Calculated properties

| Crystal | System | Theory | Remark | Result |
|---|---|---|---|---|
| hydroxylated β-Ga₂O₃(010) with 5.8 terminal and 5.8 bridging OH/nm² | reaction OH* + H2S → SH* + H2O (surface group's replacement), 1.37 nm² surface cell | r2SCAN+rVV10 | - | Ga–S distance for the bond formed in the reaction, in the product 2.28 Å |
| zinc-blende ZnS | zinc-site sodium paired with a sulfur-site vacancy (Na_Zn–V_S), most stable geometry for each charge state | HSE06 | not checked against measurements | (+/-) thermodynamic transition level above the valence band edge 2.07 eV; pressure coefficient of the (+1/-1) transition level relative to the valence band maximum -105 meV/GPa; d[EC − ε(+1/-1)]/dP 168 meV/GPa |